Simulation summary

## Cd2Al3ZnCa3 (space group P-62m)
DFT (PBEsol) results
remark: without LO-TO splitting
highest phonon wavenumber at q = 0 (without LO–TO splitting): 255 cm^-1

## InSc2Al (space group Pmmm), lattice parameters set to MgSc2In values
DFT (PBEsol) results
lowest zone-centre optic mode frequency (negative when imaginary): 113.6 cm^-1

## WMnBaO6 (space group P312), uniaxial strain ∥ [11-20]: +2%
LAK results
magnetic moment: 0.33 Bohr magnetons per atom

## LiH (space group R3m), (0001)-plane biaxial strain: -1.5%
DFT (PBEsol) results
static k value: 12.3
experimental value: unstrained LiH (Fm-3m): static permittivity = 13.2 (298 K, lithium-6 isotope)